First-principles data

| Crystal | System | Functional | Remark | Additional specific resistance due to the solute [fΩ m²] | Sharvin-corrected specific resistance [fΩ m²] | Average probability of electron reflection [%] | Conductance per area from the Landauer formula [×10¹⁵ S/m²] |
|---|---|---|---|---|---|---|---|
| Co substituting for Al at the Σ3 (112)[1-10] symmetric tilt grain boundary in L12 Al3Sc | 1.22 solute atoms per nm² | r2SCAN + Landauer transport | this method missed its lab check on pure metals' clean boundaries; what a magnetic solute adds depends strongly on the functional; the functionals differ on the solute's moment; may not be converged | 0.28 | 2.05 | 53.6 | 0.2610 |